According to G0W0@r2SCAN, Ag3Pd4 (space group R-3m) has an inelastic lifetime τ of 2 eV electrons in the G0W0 approximation of 9.1 fs, an electron IMFP at 2 eV (G0W0) of 12.4 nm, an electron IMFP at 5 eV (G0W0) of 2.9 nm, a hot-hole lifetime at 2 eV (G0W0) of 2.1 fs and a hole IMFP at 2 eV (G0W0) of 0.5 nm.
According to G0W0@r2SCAN, η-MgZn2 (space group P63/mmc) has an inelastic lifetime τ of 2 eV electrons in the G0W0 approximation of 10.7 fs, an electron IMFP at 2 eV (G0W0) of 11.0 nm, an electron IMFP at 5 eV (G0W0) of 2.8 nm, a hot-hole lifetime at 2 eV (G0W0) of 12.7 fs and a hole IMFP at 2 eV (G0W0) of 11.2 nm.